crystal	symmetry	theory	mean distance from the S site to its 6 nearest neighbours [Å]
BaGd2S3	C2/m	PBEsol	2.886
PbCd2S3	C2/c	r²SCAN	2.821
GeMg2Pb3S8Sn2	#12	HSE06	2.852
GeIn2S4Sn	#10	r²SCAN	2.811